[LAK on r2SCAN geometries] P-4m2 Si3Ge with 7.5×10²⁰ Mn atoms/cm³ occupying 2.08% of the Si positions, ordered alloy host, neutral dopants in a periodic supercell, site with 2 Si and 2 Ge neighbors, lattice fixed at undoped r2SCAN values, C2v site, without spin-orbit coupling (remark: not checked against measurements; another form is close in energy, and other methods may prefer it; its carriers are neither clearly free nor bound; the valence band edge is ill-defined): mean energy of the minority-spin Mn d level in the conduction band above the valence band edge = 1.83 eV, bottom of the minority-spin Mn d level in the conduction band above the valence band edge = 1.21 eV, upper band edge of the Mn d level (minority spin) in the CB above the VB edge = 2.75 eV, occupancy of the minority-spin Mn d level in the conduction band = 0.0 %, Mn-projected weight of the minority-spin Mn d level within the conduction band = 46 %
[r2SCAN+rVV10] hydroxylated (101) face of α-cristobalite SiO2 with 4.9 OH nm⁻² present as single silanols, band of the Hf-O stretch of OH bonded to Hf and Zr (one mode per cell) at the reacting site after the step Hf-O-H* + Zr(NMe2)4 → Hf-O-Zr(NMe2)3* + HNMe2 (earlier: HfCl4 binds at O-H and loses Cl as HCl, then H2O replaces the grafted group's Cl with OH, releasing HCl (three times)), supercell cross-section 1.6 nm² (remark: the product may have lower forms): mean bond length ⟨r⟩ of the stretching bonds = 2.026 angstrom, Cartesian IFC between the bonded atoms in the bond direction = 13.8 eV/Å²
[TASK on r2SCAN geometries] As-doped ZnSe (F-43m, 3.4×10²⁰ cm⁻³, 1.56% of Se sites substituted), periodic dopants in charge state q = 0, undoped lattice parameters from r2SCAN, w/o SOC (remark: not checked against measurements; its carriers are neither clearly free nor bound; the valence band edge is ill-defined): energy shift on doping of the lowest component of the split valence band maximum in the minority-spin channel = -0.162 eV, minority-spin spectral weight carried by the lowest level arising from the splitting of the valence band maximum (VBM) = 39 %, energy shift on doping of the second-lowest component of the split valence band maximum in the minority-spin channel = 0.187 eV, share of the valence-band-edge spectral weight in its second-lowest split component (minority spin) = 60 %
[DD-PBE0 on HSE06 geometries] w-AlN, defect pair of substitutional scandium on the aluminum site and substitutional boron on the aluminum site, spin-1/2 center with charge -1 and roughly C1 symmetry: total spin population on the Al atoms = 0.35 electrons, total spin population on the B atoms = 0.03 electrons, total spin population on the N atoms = 0.28 electrons, total spin population on the Sc atoms = 0.34 electrons